- monoclinic Ga₂O₃, (Liᵢ + S_O) complex: HSE (remark: S_O–Li_i(+5) may not be converged) net spin moment (charge +5) 0 μB
- α-quartz GeO₂ (P3₁21, trigonal), (V_Ge + P_Ge) complex: HSE (remark: the host may rearrange around P_Ge–v_Ge(0); P_Ge–v_Ge can rearrange into a lower defect) net spin moment (charge 0) 1 μB